Hf4Co7Ge3Si3 (space group R3m, no. 160), neutral vacancy on the Co sublattice (6-fold site), 34-atom cell, μ_i = μ_i(pure element) by r²SCAN => energy of formation 2.59 eV
GaAlAsSb(100) surface (space group Pmm2, no. 25), t_film = 10.5 Å by r²SCAN => calculated E_g 0.74 eV